DFT results

| Compound | Space group | Functional | Bulk modulus B0 [GPa] |
|---|---|---|---|
| Hf2ZrGe3Sb2Te | No. 129 | r²SCAN+rVV10 | 72 |
| Ti3Pt7Cu4 intermetallic | No. 65 | DFT (r2SCAN) | 218 |
| strontium zinc selenide SrZn4Se5 | No. 198 | DFT (r2SCAN) | 50 |
| cesium lead oxide Cs2Pb2O3 | No. 199 | r²SCAN+rVV10 | 24 |
| NaTa4Sb2 | I4/mmm | r²SCAN+rVV10 | 87 |
| ScIrH6 | R-3m | DFT (r2SCAN) | 94 |
| Pd2AuHg intermetallic | No. 123 | DFT (r2SCAN) | 147 |
| Sn2Nb2O7 | P-1 | r²SCAN+rVV10 | 77 |
| ScBS3 | No. 148 | DFT (r2SCAN) | 29 |
| Au4Cd2In intermetallic | No. 139 | DFT (r2SCAN) | 99 |
| CoMn2Ti3(PO4)6 | No. 146 | r²SCAN+U | 129 |
| K2Mg5B4N8 | No. 15 | DFT (r2SCAN) | 51 |
| potassium lanthanum fluoride KLaF4 | No. 62 | DFT (r2SCAN) | 60 |
| ScWCN | No. 186 | DFT (r2SCAN) | 296 |
| Ra5Hg3Sb | Cmmm | r²SCAN+rVV10 | 21 |
| Mg10Mn3O16 | C2/m | r²SCAN+U | 159 |
| aluminum vanadium oxide Al2VO5 | No. 63 | DFT (r2SCAN) | 213 |
| Sr2Ni2GeP | No. 4 | DFT (r2SCAN) | 76 |
| mercury tin arsenide HgSn10As30 | No. 166 | r²SCAN+rVV10 | 38 |
| Y2Mn3Te3O18 | No. 150 | r²SCAN+rVV10 | 124 |
| Ba3Mg2Ir4 intermetallic | No. 38 | DFT (PBEsol) | 57 |
| barium platinum antimonide BaPtSb | No. 194 | DFT (r2SCAN) | 64 |
| manganese cobalt telluride Mn3Co2Te | No. 63 | DFT (r2SCAN) | 99 |
| titanium niobium vanadium sulfide Ti6NbV7S26 | No. 147 | DFT (r2SCAN) | 46 |
| Ca2SiB2O7 | No. 113 | DFT (r2SCAN) | 155 |
| thallium tantalum sulfide Tl3Ta24S16 | No. 2 | DFT (r2SCAN) | 77 |
| strontium magnesium sulfide SrMgS2 | No. 166 | r²SCAN+rVV10 | 65 |
| Mg4Ag11Be intermetallic | No. 63 | DFT (r2SCAN) | 87 |
| Na3MgAlSnO6 | No. 5 | DFT (r2SCAN) | 122 |
| SbB3O6 | No. 146 | DFT (r2SCAN) | 26 |
| kesterite Cu2ZnSiSe4 | - | DFT (PBEsol) | 74 |
| La3NTe3 | No. 62 | r²SCAN+rVV10 | 55 |